formula & system & functional & remark & result \\
\hline
cubic Nb₃Pt (100) contact on orthorhombic antiperovskite Ba₃GeO (010) & - & r2SCAN+rVV10 with HSE06 band edges & this method failed a lab check: a barrier's change between two metals on one substrate & n-SBH 0.60 eV; p-SBH -0.02 eV \\
film of rhombohedral KLaS₂ (101̄4) on cubic Y₃Al₅O₁₂ (100) & - & r2SCAN+rVV10 & - & ideal work of separation (W_sep) 1.04 J m-2; shortest nearest-neighbor distance across the interface 2.17 Å; interface dipole potential -0.77 eV \\
HfN on AlGaAs2(001) & - & r2SCAN & - & interface energy per unit area 1.10 J m-2 \\
P6/mmm YSi2(10-10) on F-43m TiCoSb(110) & - & r2SCAN+rVV10 & this method failed a lab check: work of separation & ideal work of separation (W_sep) 2.57 J m-2 \\
crystalline HfNb/a-Al₂O₃ & - & r2SCAN & a learned potential made the glass; this method failed its lab check & effective work function 3.641 eV \\
Pt_Er substitutional defect at the interface between Er₃Si₅(112̄1) and Si(001) & 1.69×10¹⁴/cm² & HSE06 & another sort of site lies lower; an idealized interface; the same calculation in r2SCAN failed its lab check & electron Schottky barrier height 0.85 eV; SBH for holes 0.30 eV \\
interface between a-Hf₀.₉Ti₀.₁O₂ and SiGe & - & r2SCAN & a learned potential made the glass; this method failed its lab check & density of the dielectric 8.658 g/cc; electronic contribution to the insulator's dielectric constant 4.245 \\
interface between a-Hf₀.₇In₀.₃O₁.₈₅ and 4H-SiC & - & dielectric-dependent PBE0 & a learned potential made the glass & calculated forbidden gap width of the dielectric 4.877 eV \\